First-principles data

## monoclinic Ga2 N6 Sc3 Y1 [P2/m, monoclinic]
PBEsol results
polycrystalline transverse sound velocity: 4.601 km/s
elastic Debye temperature θ_D: 678.5 K

## trigonal Be1 S4 Te2 Zn5 [P3m1, trigonal]
PET-MAD-S 1.6 (machine-learned potential) results
remark: without LO-TO splitting
highest optical phonon frequency at Γ: 480 1/cm

## LaWN2 [P4/mmm]
r2SCAN results
crystallographic density D_x: 10.11 g/cm3
nearest-neighbor distance averaged over all atoms: 2.185 Å
lattice parameter a: 4.039 Å
lattice constant c: 3.531 Å
mean distance d_avg of the 4 nearest atoms from the W site: 2.019 Å

## cubic Cu1 Ru1 V1 Zn1 [F4̄3m, cubic]
r2SCAN results
DOS near E_F (about ±0.2 eV): 0.758 states/eV per atom
average v_F: 3.327 10⁵ m/s
spin polarization near the Fermi level: 17.50 %
maximum atom-resolved spin moment: 1.179 Bohr magnetons